When the gas-phase silylation Cu(acac)2 + SiHCl3 → Cu(SiCl3)(acac) + Hacac (Hacac: acetylacetone (enol), acac: acetylacetonate) is calculated with ωB97M-V//ωB97X-D3(BJ) (remark: not checked against measurements), the enthalpy barrier at 298 K with respect to the free reactants on the doublet potential energy surface is 134.1 kJ/mol. When CH2NH2* → CH2* + NH2* on the Ni/Si-terminated NiSi(010) surface (b < a < c) is calculated with harmonic transition-state theory on optB88-vdW//rev-vdW-DF2 (remark: the same calculation in rev-vdW-DF2 missed its lab check on barriers), the log₁₀ of the forward rate constant kf (s⁻¹) at 200 °C is 3.1, the log₁₀ of the forward rate constant kf (s⁻¹) at 300 °C is 5.1, the log₁₀ of the forward rate constant kf (s⁻¹) at 400 °C is 6.5 and the log10(k_rev/s⁻¹) at 300 °C, per site at unit coverages is -0.3. We ran PBEsol + Kubo-Greenwood on O atoms dispersed at random in the lattice interstices of AlCo (Pm-3m) (2.8 for every 100 sites of the host lattice, starting from ferromagnetic order, stationary atoms, mean over transport directions) (remark: not checked against measurements; the interstitials may not be on their most stable site; another site could change it twofold or more) and found that its single-spin-channel residual resistivity ρ0 (spin parallel to the initial magnetisation) is 200 uOhm cm and its spin-down residual resistivity (spin antiparallel to the initial moments) is 200 uOhm cm. We ran RPBE on Nb diffusion along the Σ7 (321)[-111] symmetric tilt grain boundary in bcc Mo (remark: the same calculation in r2SCAN missed its lab check) and found that its relative energy of substitutional Nb, referenced to the most stable Nb state there is 0.00 eV, its ΔE(Nb_Mo–V_Mo) vs. the lowest-energy Nb configuration there is 1.34 eV and its interstitial or interstitialcy Nb defect energy, with the most stable Nb state there as zero is 1.57 eV. When the recoil ejection of GeF from the surface of clean Ge(100)-p(2×2) buckled-dimer surface after addition of 6.3 F atoms per nm² (single trajectory, recoil energy 6.209 eV, whole GeF group kicked along the outward surface normal, 3 Ge–Ge bonds to the surface, group's Ge atom 1.64 Å below the topmost atom, 1.28 nm² cell, 0 K) is calculated with r2SCAN molecular dynamics, the max atomic displacement (slab atoms, at the time of GeF escape) is 1.38 angstrom. We ran DFT (r2SCAN) on the Ga(Zn)-Li(Zn) associate in ZnO (energetically preferred configuration in each charge state) (remark: not checked against measurements) and found that its lowest principal value of the force dipole tensor at defect charge q = 0 (positive when it dilates the crystal) is -3.6 eV, its P2 (q = 0), elastic dipole tensor eigenvalue with P1 ≤ P2 ≤ P3 (positive for expansion) is -3.5 eV and its elastic dipole tensor, max. principal value (q = 0, > 0 for expansion) is -3.3 eV. When the band of the Si-O stretch of O bonded to Hf and Si (mixed with the bend of OH bonded to Si; 2 modes per cell) at the reacting site before the step O-H* + O-Hf(NEtMe)3* → (O)2Hf(NEtMe)2* + HNEtMe (earlier: Hf(NEtMe)4 binds at O-H and loses NEtMe as HNEtMe) on amorphous SiO2 with a surface OH density of 4.1 nm⁻² (1.5 nm² surface cell) is calculated with DFT-PBEsol (remark: one small patch, and a learned potential made the glass), the average length of the stretching bonds is 1.626 angstrom. We ran hybrid DFT (HSE06) on O vacancy with added N near the amorphous SiO2/amorphous InGaZnO4 interface (5.6 Å deep in a-SiO2, measured from interface 1) (remark: one site in one model; a metastable level; this method missed its lab check) and found that its (+2/+1) charge transition level above the VBM of amorphous InGaZnO4 is 1.59 eV and its (+1/0) charge transition level above the VBM of amorphous InGaZnO4 is 1.12 eV. When the aqueous cleavage of the Hf-O bond of Hf(OH)3-OAl(OH)2(H2O) (a cluster model of doped or mixed HfO2) by water (extra explicit H2O: 3, medium: pure water, reaction: hydrolysis) is calculated with ωB97M-V/C-PCM//B3LYP-D4 (remark: this method missed its lab check; includes the metal's uptake of water; the metal may hold too few waters; forms with a further bridge, which can be much lower, were left out), the ΔG‡ (Hf–O cleavage, 25 °C, vs. separated reactants) is -48.5 kJ/mol. When the Si–O bond-breaking step in the wet etching of SiO2 (modeled by the Si(OSiH3)3-OSiH3 cluster) by aqueous HF with H3PO4 (explicit solvation by 3 extra waters, 1 molar etchant in preassociated form, associative channel) is calculated with r2SCAN-D4/SMD//B3LYP-D4 (remark: this method missed its lab check), the reactant-complex free energy at 25 °C, referenced to the free reactants is 36.6 kJ/mol, the ΔG‡(TS1) vs. separated reactants (Si–F formation + H transfer, 25 °C) is 64.5 kJ/mol, the ΔG of the first intermediate (adduct) vs. separated reactants at 25 °C is 48.5 kJ/mol, the G(TS2) − G(separated reactants) for H transfer at 25 °C is 48.1 kJ/mol, the relative free energy at 25 °C of the adduct formed as the second intermediate, with the sum of the isolated reactants set to zero is 51.9 kJ/mol and the G_rel of the 3rd TS (Si-O bond-breaking step, T = 25 °C, zero at isolated reactants) is 56.6 kJ/mol. When the reaction O-Sn(tBu)(NMe2)2* + H2O → O-Sn(tBu)(NMe2)(OH)* + HNMe2 (co-reactant's ligand exchange; following O-H* + Sn(tBu)(NMe2)3 → O-Sn(tBu)(NMe2)2* + HNMe2; the grafted Sn is bonded to one O of the surface) on hydroxylated bixbyite In2O3(111), with 3.4 bridging OH per nm² (1.78 nm² cell) is calculated with rev-vdW-DF2//r2SCAN+rVV10 (remark: r2SCAN+rVV10 missed its lab check on barriers; a higher saddle may lie on the way), the activation energy from the adsorbed state is 0.96 eV, the transition state energy with respect to the isolated reactants is 0.22 eV and the Eb,rev referenced to the adsorbed products is 0.49 eV. When the reaction Zr-O + H2 → Zr-H + H-O of one molecule with one Zr-O bond in Zr2Al2O7 glass (one 2.12 Å bond, chosen for its low-lying saddle point, between the attacked Zr (bonded to 6 O) and the leaving O (bonded to 2 Al and 1 Zr, at 108° and 130° to the bond)) is calculated with r2SCAN+rVV10 (remark: a learned potential made the glass), the zero-point contribution to the precursor-state energy (referenced to the gas-phase molecule and pristine glass) is 0.20 eV. When GaSb (F-43m) (in uniaxial strain normal to (111), lateral lattice held) is calculated with DFT (r2SCAN), the bond distance r_Ga–Sb (bond with the largest elongation, ε_tensile = 15%) is 3.039 angstrom and the bond distance r_Ga–Sb (bond with the largest elongation, ε_tensile = 18%) is 3.169 angstrom. When Al(CH3CH(CH2)CH3)2(iPr-amd) adsorbed on Al/Cu-terminated θ-CuAl2(101) (iPr-amd: N,N'-diisopropylacetamidinate) is calculated with rev-vdW-DF2, the d_min(Al–Cu), adsorbate Al to surface Cu is 2.51 angstrom, the shortest Al(adsorbate)–Al(surface) bond length is 3.02 angstrom, the d_min(C–Al), adsorbate C to surface Al is 2.50 angstrom, the d_min(N–Al), adsorbate N to surface Al is 2.01 angstrom, the longest intra-adsorbate Al-C bond length is 2.02 angstrom and the longest C–C bond in the adsorbed species is 1.54 angstrom. When an O atom (bonded to 1 Ga and 3 Zn; 2.95 Å from the defect) at an O vacancy (charge +2; the missing O was bonded to 1 Ga and 3 Zn; nearest metals Zn at 2.3 Å, Zn at 2.4 Å, Zn at 2.5 Å, Ga at 3.1 Å and Zn at 3.4 Å) in amorphous Ga-Zn oxide (Ga:Zn = 1:5) is calculated with DFT (r2SCAN) (remark: such values missed their lab check; a learned potential made the glass; includes a lasting rearrangement of the glass), the ¹⁷O QCC (C_Q) is 4.34 MHz and the quadrupole asymmetry parameter η is 0.73. When an O atom (bonded to 3 In and 1 Zn; 3.17 Å from the defect) at an O vacancy with one H 3.3 Å away (charge -1; as H on metal; the missing O was bonded to 3 In and 1 Zn; the metals nearest to the vacant site are In at 1.8 Å, In at 1.9 Å, In at 2.0 Å, In at 3.4 Å and In at 3.5 Å) in amorphous indium-zinc oxide (2:1 In:Zn) is calculated with LAK on r2SCAN geometries (remark: such values missed their lab check; a learned potential made the glass; metals trap two of the electrons, and in HSE06 such forms are almost never as stable as charge +1; the sign means little, as η is near 1), the ¹⁷O QCC (C_Q) is 3.72 MHz. We ran DFT (r2SCAN) on the recoil ejection of SiHCl2 from the surface of Si(110), with one H on each top Si atom, then modified (added HCl: 2.4 per nm²) (kick along the outward normal to the group SiHCl2 as a whole, which has 1 Si-Si bond to the surface and whose Si lies 1.19 Å below the highest atom, 1.25 nm² cell at 0 K) (remark: this method missed its lab check on differences between elements' cohesive energies) and found that its single-point removal energy of neutral SiHCl2 with no geometry optimization is 3.05 eV. When an O atom (bonded to 1 In, 1 Ga and 2 Zn; 3.27 Å from the defect) at an O vacancy (charge 0; the missing O was bonded to 1 Ga and 2 Zn; nearest metals Zn at 1.6 Å, Ga at 1.6 Å, Zn at 2.1 Å, Zn at 3.3 Å and Ga at 3.3 Å) in non-crystalline In–Ga–Zn oxide with [In]:[Ga]:[Zn] = 1:1:2 is calculated with DFT (r2SCAN) (remark: such values missed their lab check; a learned potential made the glass; includes a lasting rearrangement of the glass), the ¹⁷O QCC (C_Q) is -2.30 MHz and the quadrupole asymmetry parameter η is 0.65. When the point defect Ag(i) in AlSb is calculated with DD-RSH-CAM (remark: a lower state may be missing; the guest may have taken a host atom's site; spin-orbit coupling matters here, and is left out; less sure for a partly filled d or f shell; a charge may not be stable; this method missed its lab check), the (0/-1) charge transition level above the VBM is 1.44 eV and the (0/-1) charge transition level below the CBM is 0.35 eV. When the reaction Zr(N(CH3)2)3(Cp)* + H* → Zr(N(CH3)2)2(Cp)* + HN(CH3)2* on Al-terminated D023-ZrAl3(110) is calculated with r2SCAN+rVV10//rev-vdW-DF2 (remark: this method puts whole depositions too far uphill), the energy of reaction with all species adsorbed separately is -1.53 eV. We ran HISS on a Si dangling bond (backed by two Si and one Ge, a model of the Pb1 centre) with added NH2 near the interface of SiO2 on pseudomorphic Si0.75Ge0.25(001) with the in-plane lattice constant of Si (depth in Si0.75Ge0.25 = 1.0 Å, relative to interface 1) (remark: one site in one model; the site was built around H, so may be tight; a lower structure may be missing; the passivant also bonds to other atoms; its depth differs with its charge; not checked against measurements) and found that its ΔE_pass vs. N2 and H2 molecules, Fermi level at the Si0.75Ge0.25 midgap (exothermic < 0) is -2.35 eV and its passivation energy ΔE_pass with NH3 as precursor and 1/2 H2 as by-product (negative = exothermic), EF at midgap of Si0.75Ge0.25 is -1.13 eV. We ran DD-RSH-CAM on the point defect Ir(Cd) in wurtzite CdS and found that its emission bandwidth at 300 K for electron capture by a center of charge +1 is 0.40 eV. We ran DFT (r2SCAN) on an O vacancy near the interface of amorphous La2O3 on amorphous HfO2 (1.2 Å into the amorphous HfO2 from interface 2, at a site bonded to 3 Hf + 1 La) (remark: one site in one model; a metastable level in HSE06; the glass itself may hold the carrier; the same calculation in HSE06 missed its lab check) and found that its (+1/0) charge transition level above the VBM of amorphous La2O3 is 3.21 eV. We ran harmonic transition-state theory on RPBE//rev-vdW-DF2 on I transfer to the surface (AlI3* → AlI2* + I*) on the Al-terminated Al3Ti(110) slab with a preadsorbed Br layer of 8.6 atoms nm⁻² (supercell area of 1.4 nm²) (remark: the layer has a lower arrangement that the search missed; the surface itself rearranges; counts from the reactant's rearranged layer; the top may be too high, as its layer is in a higher form than the reactant's; may include a further rebuilding of the surface; may be too fast, as any rise to the separated fragments isn't counted) and found that its log10 γ (reaction probability per gas-phase collision with the surface, no blocking by the layer, 300 °C) is -23.1. When the reaction O-H* + SiMe3(NMe2) → O-SiMe3* + HNMe2 (first ligand exchange) on a-InGaZnO4 with 6.9 OH/nm² (1.16 nm² supercell) is calculated with RPBE//r2SCAN+rVV10 (remark: r2SCAN+rVV10 missed its lab check on barriers; one patch of a glass that a learned potential made), the forward activation energy, maximum minimum-to-transition-state rise is 0.69 eV, the transition state energy with respect to the isolated reactants is 1.08 eV and the barrier of the reverse reaction, largest rise from a local minimum to a saddle point is 1.36 eV. When F on O's site next to Y on Al's site in alpha-Al2O3 (R-3c) (charge 0, spin 1/2, about C1 symmetry, nucleus: Y with 6 O at 2.08 to 2.97 Å and 1 F at 2.12 Å, part of the defect and with the most spin) is calculated with hybrid DFT (HSE06) (remark: hardly checked against measurements for such a metal; this charge is never the stable one; the orbital term is left out, and may be large; the isotropic part lacks core polarization), the ⁸⁹Y HFC principal value (smallest in magnitude) is -41.2 MHz, the ⁸⁹Y hyperfine A-tensor eigenvalue of second-largest magnitude is -48.7 MHz and the largest-magnitude principal component of A(⁸⁹Y) is -64.3 MHz. When the etch step *Zn + *SH + HBr(g) → *Zn-Br + H2S(g) (HBr turning SH into H2S; once the site has reacted with 1 HBr) on zb-ZnS(110), bare (1.22 nm² supercell) is calculated with RPBE//r2SCAN+rVV10 (remark: not checked against measurements), the pre-reaction adsorption energy, negative for a bound state is -0.09 eV, the energy of reaction between the separated reactants and the separated products is -0.25 eV, the reaction energy from the separated reactants to the adsorbed products, before desorption is -0.64 eV and the ΔE_des of the gaseous product is 0.39 eV. When the elementary step (CH3)2NNH2* → CH3N(CH2)NH2* + H* on F-covered Ru(0001) with 11.8 preadsorbed F atoms per nm² (supercell area of 1.02 nm²) is calculated with RPBE//rev-vdW-DF2 (remark: the barrier may be too high, as the path starts above the reactants' lowest state; any barrier to entering the layer is left out), the apparent activation energy relative to the gas-phase reactant is 0.70 eV. We ran PBEsol on HSE06 geometries on the Be(Ga)-V(Ga) associate in beta-Ga2O3 (C2/m) (charge -1, spin 1/2, on the Ga site with 4 O at a mean 1.84 Å and the Ga site with 6 O at a mean 2.00 Å, about C1 symmetry, nucleus: Ga with 4 O at 1.81 to 1.85 Å, 4.07 Å from the atom with the most spin) (remark: this charge is never the stable one; the ground state is unsure; the isotropic part lacks core polarization) and found that its isotropic hf interaction constant a of ⁶⁹Ga is 8.16 MHz and its ⁶⁹Ga anisotropic hyperfine parameter b (A∥ = a + 2b) is 1.16 MHz. When an O atom (bonded to 2 Ga and 1 Zn at 1.84 to 1.93 Å) in amorphous Ga-Zn oxide (Ga:Zn = 5:1) (defect-free, quenched sample 4) is calculated with r2SCAN with semicore states (remark: such values missed their lab check; a learned potential made the glass), the ¹⁷O QCC (C_Q) is 5.20 MHz. We ran ωB97M-V/SMD//B3LYP-D4 on the Si–N bond-breaking reaction of Si(OH)2F-NHSiH3 (a cluster representing silicon nitride) with HF and H3PO4 in water (explicit solvation by 3 extra waters, 1 molar etchant in preassociated form, associative channel) (remark: this method missed its lab check; ωB97M-V's Si-N barriers are far below those from measured etch rates) and found that its Δ‡G at 25 °C (greatest increase from the reactants or any preceding local minimum) is 50.7 kJ/mol and its log10 of the pseudo-first-order Eyring rate constant per bond in s⁻¹ at 25 °C and 1 mol/L preassociated etchant is 3.9. We ran PBEsol on HSE06 geometries on a Be atom occupying a Si lattice site complexed with a vanadium atom occupying a Si lattice site in 4H-SiC (P63mc) (4H polytype, charge -2, spin 1/2, on the hexagonal site of Si and the quasi-cubic site of Si, about Cs symmetry, nucleus: C with 3 Si at 1.86 to 1.87 Å and 1 V at 2.09 Å, 2.09 Å from the atom with the most spin) and found that its ¹³C Fermi contact term a is -17.0 MHz, its dipolar ¹³C hyperfine coupling constant T (A∥ = a_iso + 2T) is -1.05 MHz and its net spin within the atom's Voronoi cell is 0.011 electrons.